CsRbSnClI5 (Imm2) | AM05 (remark: doubtful: the cell and its end members may not have kept one structure) | energy of mixing from Cs2SnClI5 and Rb2SnClI5 in the I4mm structure: 0.462 meV/atom